According to r2SCAN, ordered NbAs1.5P0.5 (Cm, no. 8) has a volume per atom of 17.7 Å³/atom. At the r2SCAN level, the (110) surface of HfZrO4 (I41/a) (7.1 Å film) shows a CBM depth below vacuum of 1.90 eV.